1. C1 Si1 [P63mc], P on Si's site at the threading edge (a-type) dislocation, 4H crystal, dislocation running along [0001], b = 1/3⟨11-20⟩, plane of glide (1-100), energetically preferred core of those found, line coverage of one defect per 10.1 Å: DFT (r2SCAN) (remark: this method missed its lab check in Si; may not be converged with the cell's size; a better reconstructed core would probably bind less) segregation energy to the dislocation with E_F at VBM + 0.69 eV, sign chosen so that positive means attraction 1.08 eV, segregation energy to the dislocation with E_F at VBM + 1.38 eV, sign chosen so that positive means attraction 1.60 eV